Computed values

EtNH2 adsorbed on bare TiN(100) (coverage 0.86 per nm², intact) was studied in vdW-DF2, where its shortest interfacial N-Ti bond, adsorbate N to substrate Ti equals 2.35 Å.